Simulation summary

GaAgAu4 (Cmmm) by r²SCAN+rVV10 -> volume 16.9 Å³ per atom